Simulation summary

compound & space group & case & theory & remark & result & measured \\
\hline
KNa$_{2}$PO$_{3}$S & Cm & - & r2SCAN & - & static permittivity 6.5 & - \\
LaNi2B2C & I4/mmm & - & r2SCAN & - & lowest optical phonon at the zone centre (negative if imaginary) 140.1 cm⁻¹ & - \\
SrPdO$_{3}$ & P6$_{3}$22 & - & HSE06 & doubtful & mean electron mass 2.02 electron masses & - \\
ilmenite-type magnesium metagermanate & R$\bar{3}$ & - & rev-vdW-DF2 & - & energy of formation -2.35 eV per atom & MgGeO3 (phase not stated): formation enthalpy = -1208.3 kJ/mol (298 K) \\
NaGeO$_{6}$I & P312 & -2% biaxial strain in the (0001) plane & HSE06+BSE & - & binding energy of the lowest direct exciton 1.564 eV; energy of the lowest bright exciton 4.458 eV; refractive index at 589 nm with excitons 1.848 & - \\
CrB-type zirconium monosilicide & - & +1.2% uniaxial strain along [010] & r2SCAN & - & longest distance from Zr to its first shell of neighbours 2.931 Å; mean transverse strain -0.220 % & - \\
In$_{2}$GeTe$_{4}$ & C2/m & - & PBEsol & - & density 6.494 g/cm³; mean distance to the nearest neighbour 2.920 Å; lattice constant a 14.71 Å; lattice constant b 4.274 Å; lattice constant c 7.254 Å; β of the conventional cell 114.3 ° & - \\
ordered Hg$_{0.4}$Zn$_{0.6}$S$_{0.6}$Te$_{0.4}$ & R3m & - & r2SCAN0 & - & calculated band gap 0.72 eV & - \\
double perovskite NaLa$_{2}$TaO$_{6}$ & - & - & PBEsol & - & static permittivity 28.0 & - \\
Sr$_{2}$Au & Pnnm & +1.2% biaxial strain in the (010) plane & r2SCAN+SOC & - & density of states within about 0.2 eV of the Fermi level 0.599 states/eV per atom; energy relative to the unstrained cell 1.018 meV/atom; mean in-plane stress, positive in tension 0.312 GPa & - \\
Ba$_{2}$FeSbO$_{6}$ & Fm$\bar{3}$m & - & LDA+U & not the ground state & largest spin moment on one atom 4.156 μB & - \\
TiBiS$_{2}$ & P$\bar{6}$m2 & on the lattice of TiBiSe2 & LDA & - & net moment 0.00 μB per atom & - \\
Lu$_{2}$TeSeH$_{2}$ & P$\bar{6}$m2 & 1 + 1 superlattice & LDA & - & hole mass (harmonic mean over directions) 0.139 m_e; shear modulus (Hill average) 75.49 GPa; Young's modulus (Hill average) 178.9 GPa; elastic constant C11 186.4 GPa; elastic constant C12 48.32 GPa; elastic constant C13 47.02 GPa & - \\
Ta3Mo5 & P-4m2 & - & r2SCAN & - & lattice constant a 4.523 Å; lattice constant c 6.406 Å; density 12.96 g/cm³; mean distance to the nearest neighbour 2.762 Å & - \\
GaAl$_{2}$N$_{2}$P & P3m1 & -0.75% uniaxial strain along [11-20] & SCAN & - & density of states within about 0.2 eV of the Fermi level 0.061 states/eV per atom & - \\
ordered Mg$_{0.5}$CdZn$_{0.5}$SO & Pm & - & PBE0-1/3 & - & calculated band gap 3.63 eV & - \\